{"formula": "D03 triiron aluminide", "xc": "DFT (LDA)", "density of electronic states g(E) within roughly 0.4 eV on either side of the Fermi level [states/eV per atom]": 1.187, "spin polarization around the Fermi energy [%]": -3.63, "maximum spin magnetic moment on a single atom [μ_B]": 2.185, "experimental value": "ordered moment = 2.14 μB (for Fe, Fe I site)"}
{"formula": "Ni2AsPO8", "sg": "Imm2", "xc": "PET-OMat-S (machine-learned potential)", "remark": "doubtful: the cell and its end members may not have kept one structure", "alloy formation enthalpy from the I41md parent compounds NiAsO4 and NiPO4 [meV/atom]": 6.928}
{"formula": "antiferrodistortive strontium titanate", "case": "strontium-site zirconium, 1 out of 8", "xc": "hybrid DFT (HSE06)", "remark": "doubtful: it includes the strain energy of another functional's geometry", "substitution energy E_sub [eV]": 3.0}
{"formula": "Pd2AuSi4", "sg": "R-3m", "case": "neutral antisite silicon on the gold sublattice, calculated in a cell of 28 atoms", "xc": "PBEsol+DMFT", "largest long-lived d-shell local moment in the paramagnetic state [μ_B]": 0.028, "largest instantaneous d-electron local moment [μ_B]": 0.791}
{"formula": "ScAl2Si", "sg": "I-4m2", "case": "(100) slab, 9.7 Å thick", "xc": "DFT (r2SCAN)", "average distance from each atom to its closest neighbor [angstrom]": 2.705, "slab thickness between the outermost nuclei [angstrom]": 8.156, "smallest interatomic separation [angstrom]": 2.562}
{"formula": "ZnIn2Se2S2", "sg": "Cmm2", "xc": "hybrid DFT (HSE06)", "atomic volume [A^3/atom]": 26}
{"formula": "V2TiMoS8", "sg": "Pmm2", "xc": "r2SCAN+D3(BJ)", "cell length a [angstrom]": 3.202, "b [angstrom]": 11.96, "cell parameter along the c axis [angstrom]": 5.579}
{"formula": "Sc3PtC", "sg": "Imma", "case": "neutral Sc vacancy (15-fold site), 30-atom cell, from the pure elements", "xc": "r2SCAN+D3(BJ)", "E_form [eV]": 3.6}
{"formula": "tin monosulfide", "sg": "I4/m", "case": "(100) slab, 16.6 Å thick", "xc": "DFT (r2SCAN)", "calculated smallest valence-to-conduction band gap at the same k-point [eV]": 1.706, "experimental value": "bulk SnS (orthorhombic, Pnma): smallest direct gap = 1.3 eV (bulk)"}
{"formula": "HfPt3Se8", "sg": "C2/m", "xc": "HSE06+D3", "atomic volume [A^3/atom]": 23}
{"formula": "Mg14YSn", "sg": "Amm2", "case": "magnesium-site silver (site 4 of 7), 1 out of 42", "xc": "r2SCAN+D3(BJ)-ATM", "density of electronic states g(E) within roughly 0.4 eV on either side of the Fermi level [states/eV per atom]": 0.426}
{"formula": "Ta2W3Mo3", "sg": "Pmm2", "case": "Nb substituting for Mo (next to 4 Mo, 2 Ta and 2 W), 1 in 12", "xc": "DFT (r2SCAN)", "density of electronic states g(E) within roughly 0.4 eV on either side of the Fermi level [states/eV per atom]": 0.457}
{"formula": "Hf2Ir2Co2InAl", "sg": "P-4m2", "case": "cobalt-site zinc, 1 out of 8", "xc": "DFT-PBEsol", "remark": "doubtful", "substitution energy E_sub [eV]": 0.4}
{"formula": "Ga12Al4AsN13P2", "sg": "P3m1", "case": "middle pair", "xc": "PET-MAD-S 1.6 (machine-learned potential)", "energy of the pair relative to the two isolated defects [eV]": -1.986}
{"formula": "Pb2ZnSnTe4", "sg": "P4/mmm", "xc": "DFT (r2SCAN)", "atomic volume [A^3/atom]": 32}
{"formula": "Ni3Au2CuSn6", "sg": "P-3m1", "xc": "hybrid DFT (HSE06)", "density of electronic states g(E) within roughly 0.4 eV on either side of the Fermi level [states/eV per atom]": 0.330}
{"formula": "YPt2Ge", "sg": "Pnma", "xc": "r2SCAN+SOC", "atomic volume [A^3/atom]": 18}
{"formula": "Mg14NiSn", "sg": "P-6m2", "case": "neutral antisite nickel on the magnesium sublattice (next to 10 Mg, 1 Ni and 1 Sn), calculated in a cell of 32 atoms", "xc": "DFT (r2SCAN)", "mean radial displacement of the defect's first coordination shell (positive outward) [angstrom]": -0.090, "greatest distance moved by any host atom [angstrom]": 0.403}
{"formula": "Y3Te2Se", "sg": "I4/mmm", "case": "(110) slab, 11.8 Å thick", "xc": "PET-MAD-S 1.6 (machine-learned potential)", "specific surface energy [J/m^2]": 0.3}
{"formula": "HfIn2", "sg": "I41/amd", "case": "(001) surface, 6.7 Å film", "xc": "r2SCAN+SOC", "workfunction [eV]": 4.1}
{"formula": "KCuZrSe3", "sg": "Cmcm", "case": "selenium-site bismuth (3-fold site), 1 out of 18", "xc": "SOGGA", "remark": "doubtful: it includes the strain energy of another functional's geometry", "substitution energy E_sub [eV]": 2.6}
{"formula": "Cd2HgSe2Te", "sg": "P3m1", "case": "(11-20) slab, 8.8 Å thick", "xc": "hybrid DFT (HSE06)", "CBM depth below vacuum [eV]": 4.0}
{"formula": "Zr2TiNi", "sg": "P4mm", "xc": "DFT-PBEsol", "density of electronic states g(E) within roughly 0.2 eV on either side of the Fermi level [states/eV per atom]": 0.985, "Fermi-surface average of vF [10⁵ m/s]": 2.551}
{"formula": "YIrSi", "sg": "Pnma", "case": "Hf substituting for Y, 25% Hf", "xc": "DFT (r2SCAN)", "cell length a [angstrom]": 6.736, "b [angstrom]": 4.142, "cell parameter along the c axis [angstrom]": 7.467, "average nearest-neighbor distance at the 16-coordinate dopant site [angstrom]": 3.119, "relative change in volume per atom [%]": -3.058}